Computed values

r2SCAN gives an H atom (neighbours Zn at 1.78 Å (which has 4 O), Ga at 2.19 Å (5 O); nearest O at 2.11 and 2.59 Å) with the most spin in its sphere at interstitial H (charge 0; as H on metal; nearest metals Zn at 1.8 Å, Ga at 2.2 Å, In at 3.2 Å, In at 3.3 Å and Ga at 3.3 Å) in amorphous indium gallium zinc oxide with an atomic ratio of In:Ga:Zn = 1:2:1 (remark: a learned potential made the glass; the structure isn't a minimum in HSE06; this form is never the stable one in HSE06) a net s spin on the atom (in its PAW sphere) of 0.255 electrons.
a collision-limit estimate on ωB97M-V//PBE0-D3(BJ) predicts that the gas-phase reaction GeH2(NH3) → GeH2 + NH3 (remark: not checked against measurements) has a log10 of an upper bound on the high-pressure rate constant in s⁻¹ (200 °C) of 6.8, a log10 of an upper bound on the high-pressure rate constant in s⁻¹ (300 °C) of 8.5 and a log10 of an upper bound on the high-pressure rate constant in s⁻¹ (400 °C) of 9.7.
HSE06 ΔSCF on r2SCAN+rVV10 geometries gives a surface Si atom (bonded to 3 Si, and to O of the adsorbate; level with the adsorbate-free surface's top heavy atom) beside reacted HCOOH (turned into CH3O2 (with H from the slab, on Si)) on hydrogen-passivated Si(100)-2×1 surface with a single H on every dimer atom (0.85 nm⁻² coverage) (remark: other products may be lower) a core-level Si 2p3/2 binding energy (from the vacuum level of the adsorbate-free surface, calibrated to one measured line) of 104.80 eV and a core-level Si 2p3/2 binding-energy shift (relative to the substrate's own line) of 0.89 eV.
r2SCAN+rVV10//rev-vdW-DF2 predicts that the dissociation Al(C$_{2}$H$_{5}$)(acac)* → Al(C$_{2}$H$_{5}$)* + acac* on the Al/Sc-terminated Al$_{3}$Sc(111) surface (acac: acetylacetonate) (remark: this method puts whole depositions too far uphill) has a reaction energy (each species adsorbed separately) of 0.07 eV.